Calculated properties

Calculations on zircon-type ScAsO4 with a calculation of effective masses (r2SCAN on HSE06's structure, without spin-orbit coupling) yield a magnitude of the exchange splitting of the conduction band edge of 0.00 eV, an energy separation to the next conduction band at the CBM of 0.88 eV, a minimum splitting between the top two valence bands near the VBM of 0.08 eV, a minimum eigenvalue of the hole effective-mass tensor of 2.11 m_e, a largest principal effective mass of holes of 6.25 m_e and an absolute VBM offset between spin channels of 0.00 eV.

With a calculation of effective masses (r2SCAN on HSE06's structure, without spin-orbit coupling), we obtain for Aurivillius-phase BaBi2Ta2O9 (space group I4/mmm) a magnitude of the exchange splitting of the conduction band edge of 0.00 eV, an energy separation to the next conduction band at the CBM of 0.11 eV, a minimum splitting between the top two valence bands near the VBM of 0.00 eV, a minimum eigenvalue of the hole effective-mass tensor of 1.85 m_e, an absolute VBM offset between spin channels of 0.00 eV and a VB1–VB2 splitting at the VBM of 0.02 eV.

With a calculation of effective masses (r2SCAN on HSE06's structure, without spin-orbit coupling), we obtain for ordered Ga0.5Al0.5Cl2 (space group P21/c) a magnitude of the exchange splitting of the conduction band edge of 0.00 eV, an energy separation to the next conduction band at the CBM of 0.04 eV, a minimum splitting between the top two valence bands near the VBM of 0.00 eV, a minimum eigenvalue of the hole effective-mass tensor of 9.98 m_e, a largest principal effective mass of holes of 12.71 m_e and an absolute VBM offset between spin channels of 0.00 eV.

With a calculation of effective masses (r2SCAN on HSE06's structure, without spin-orbit coupling), we obtain for MgGa2SnN4 (space group Pmn21) a magnitude of the exchange splitting of the conduction band edge of 0.00 eV, an energy separation to the next conduction band at the CBM of 2.52 eV, a minimum splitting between the top two valence bands near the VBM of 0.00 eV, a minimum eigenvalue of the hole effective-mass tensor of 0.98 m_e, a largest principal effective mass of holes of 2.19 m_e and an absolute VBM offset between spin channels of 0.00 eV.

Calculations on Ba7W4O19 (space group C2/m) with a calculation of effective masses (r2SCAN on HSE06's structure, without spin-orbit coupling) yield a magnitude of the exchange splitting of the conduction band edge of 0.00 eV, an energy separation to the next conduction band at the CBM of 0.12 eV, a minimum splitting between the top two valence bands near the VBM of 0.00 eV, a minimum eigenvalue of the hole effective-mass tensor of 6.35 m_e, a largest principal effective mass of holes of 27.99 m_e and an absolute VBM offset between spin channels of 0.00 eV.

Calculations on LiTl(CN)4 (space group P-43m) with a calculation of effective masses (r2SCAN on HSE06's structure, without spin-orbit coupling) yield a magnitude of the exchange splitting of the conduction band edge of 0.00 eV, an energy separation to the next conduction band at the CBM of 0.41 eV, a minimum splitting between the top two valence bands near the VBM of 0.00 eV, a minimum eigenvalue of the hole effective-mass tensor of 5.74 m_e, a largest principal effective mass of holes of 5.74 m_e and an absolute VBM offset between spin channels of 0.00 eV.

With a calculation of effective masses (r2SCAN on HSE06's structure, without spin-orbit coupling), we obtain for ordered Ga0.5Al0.5N (space group P3m1) a magnitude of the exchange splitting of the conduction band edge of 0.00 eV, an energy separation to the next conduction band at the CBM of 2.84 eV, a minimum splitting between the top two valence bands near the VBM of 0.00 eV, a minimum eigenvalue of the hole effective-mass tensor of 1.35 m_e, a largest principal effective mass of holes of 3.31 m_e and an absolute VBM offset between spin channels of 0.00 eV.

Calculations on Sr2Ge3O8 (space group C2/m) with a calculation of effective masses (r2SCAN on HSE06's structure, without spin-orbit coupling) yield a magnitude of the exchange splitting of the conduction band edge of 0.00 eV, an energy separation to the next conduction band at the CBM of 3.45 eV, a minimum splitting between the top two valence bands near the VBM of 0.17 eV, a minimum eigenvalue of the hole effective-mass tensor of 2.54 m_e, a largest principal effective mass of holes of 12.43 m_e and an absolute VBM offset between spin channels of 0.00 eV.

With a calculation of effective masses (r2SCAN on HSE06's structure, without spin-orbit coupling), we obtain for CdZn3O4 (space group P3m1) a magnitude of the exchange splitting of the conduction band edge of 0.00 eV, an energy separation to the next conduction band at the CBM of 2.60 eV, a minimum splitting between the top two valence bands near the VBM of 0.00 eV, a minimum eigenvalue of the hole effective-mass tensor of 1.81 m_e, a largest principal effective mass of holes of 13.06 m_e and an absolute VBM offset between spin channels of 0.00 eV.

Calculations on Sr7W4O19 (space group C2/m) with a calculation of effective masses (r2SCAN on HSE06's structure, without spin-orbit coupling) yield a magnitude of the exchange splitting of the conduction band edge of 0.00 eV, an energy separation to the next conduction band at the CBM of 0.09 eV, a minimum splitting between the top two valence bands near the VBM of 0.00 eV, a minimum eigenvalue of the hole effective-mass tensor of 9.06 m_e, a largest principal effective mass of holes of 17.01 m_e and an absolute VBM offset between spin channels of 0.00 eV.